{"formula": "Ag4I3Cl", "sg": "Pm-3m", "xc": "vdW-DF-cx", "remark": "doubtful: it includes the strain energy of another functional's geometry", "heat of formation [eV atom⁻¹]": -0.37}
{"formula": "trigonal ordered Hf0.5Ti1.5Al", "sg": "P-3m1, no. 164", "xc": "LDA", "remark": "doubtful: it includes the strain energy of another functional's geometry", "heat of formation [eV atom⁻¹]": -0.32}
{"formula": "monoclinic ordered BeSn0.5Ge0.5PAs", "sg": "C2, no. 5", "xc": "PBEsol", "heat of formation [eV atom⁻¹]": -0.19}
{"formula": "orthorhombic Ti2SnO6", "sg": "Ima2, no. 46", "xc": "MS0", "remark": "doubtful: it includes the strain energy of another functional's geometry", "heat of formation [eV atom⁻¹]": -2.57}